| crystal | symmetry | system | theory | remark | result | measured |
|---|---|---|---|---|---|---|
| Ga₂InTe₃ | - | neutral Te vacancy (V_Te) (site 2 of 6) in a sheet, periodic cell with 36 atoms | r2SCAN | doubtful | E_vac − E_VBM 5.3 eV | - |
| Rb2MnF5 | P4/mmm | - | CHGNet 0.3.0 (machine-learned potential) | not the ground state | bulk modulus B_0 23 GPa | - |
| CN₂O₂Y₂ | P-3m1 | (11-20) facet, slab thickness = 3.7 Å | HSE06 | - | calculated band gap E_g 4.6 eV | - |
| Mo₃S₅Te | - | I at the S position (I_S) (site 3 of 5) in a sheet, 1 in every 15 substituted | LDA | doubtful: the moment doesn't fit the electron count, so bands are partly filled on this k-mesh | total spin moment per cell 0.793 μ_B; highest spin magnetic moment among all atomic sites 0.301 μ_B | - |
| Fe₄Pd₂Pt₃ | Fmm2 | - | r²SCAN+rVV10 | doubtful: the cells may differ in a second way, such as a distortion that only some of them made, so their differences needn't come from the stated change | highest spin magnetic moment among all atomic sites 3.296 μ_B | - |
| Ta₈Zn | I4/mmm | neutral interstitial O atom (Oᵢ), periodic cell with 27 atoms | SOGGA | - | D(E) averaged from about 0.4 eV below to about 0.4 eV above E_F 0.856 states/eV per atom | - |
| AlMnSi | Pnma | (010) facet, slab thickness = 7.6 Å | r2SCAN | doubtful: it includes the strain energy of another functional's geometry | specific surface energy 2.1 J/m^2 | - |
| IrNi₁₆Rh₃W₄ | P-43m | - | PBEsol | - | D(E) averaged from about 0.4 eV below to about 0.4 eV above E_F 1.042 states/eV per atom; alloy formation enthalpy from the F-43m parent compounds WRhNi₄ and WIrNi₄ 0.415 meV atom⁻¹ | - |
| CLa₅S₄ | I4/m | (110) facet, slab thickness = 6.4 Å | PBEsol | - | specific surface energy 0.9 J/m^2 | - |
| Au₅Ni | C2/m | (100) facet, slab thickness = 13.1 Å | HSE06 | - | calculated band gap E_g 0.0 eV | - |
| Al₁₉Ga₄InP₁₂Sb₁₂ | Cm | - | HSE06 | - | lattice parameter a 11.62 Å; length of lattice vector b 16.47 Å; c lattice constant 13.67 Å | - |
| beta-NOTa | P2₁/c | Pt at the Ta position (Pt_Ta), 1 in every 8 substituted | PBEsol | doubtful | calculated widest band gap in the vicinity of the Fermi level 0.710 eV | undoped NOTa (P21/c): band gap 2.5 eV |
| C₆MoSi₂Ta₂W | Cm | - | r2SCAN | - | formation energy per atom 0.1 eV/atom | - |
| Nb₁₀Ta | C2/m | - | PBEsol | - | bulk modulus B_0 185 GPa | - |
| Ga₆Sr | P4/mmm | Hg at the Ga position (Hg_Ga) (3-fold site), 1 in every 24 substituted | PBEsol+D3 | doubtful: it includes the strain energy of another functional's geometry | substitution energy 0.0 eV | - |
| MoTa₃ | C2/m | (100) facet, slab thickness = 13.8 Å | r²SCAN+SOC | - | D(E) averaged from about 0.2 eV below to about 0.2 eV above E_F 1.090 states/eV per atom | - |
| AgAs₃Sn₂ | Cc | - | PBEsol | - | atomic volume 27 Å^3/atom | - |
| Hf₂S₃ | R-3 | neutral interstitial H atom (Hᵢ), periodic cell with 30 atoms | PBEsol | doubtful: it relaxed to a cell whose proportions differ from the given one's by over 8% | D(E) averaged from about 0.4 eV below to about 0.4 eV above E_F 0.351 states/eV per atom | - |
| NbTi₂Zn₃ | P4/mmm | (110) facet, slab thickness = 7.9 Å | r2SCAN | - | work function φ 4.0 eV | - |
| ScHf3Pt2 | - | (110) film, about 8 Å thick (on the ordered crystal's own axes), with Y for the outermost Sc | PBEsol | - | D(E) averaged from about 0.2 eV below to about 0.2 eV above E_F 0.940 states/eV per atom | - |
| Ru₅Sc₄W | P4/mmm | - | PBEsol | - | D(E) averaged from about 0.2 eV below to about 0.2 eV above E_F 0.602 states/eV per atom | - |
| alpha-pentatantalum trisilicide | I4/mcm | - | mBEEF | - | D(E) averaged from about 0.4 eV below to about 0.4 eV above E_F 0.352 states/eV per atom | - |
| Mo₅Ta₆W | Immm | - | v2-sregTM | - | D(E) averaged from about 0.4 eV below to about 0.4 eV above E_F 0.772 states/eV per atom | - |
| Co5PdHfGe4 | Amm2 | - | PBEsol | - | formation energy per atom -0.4 eV/atom | - |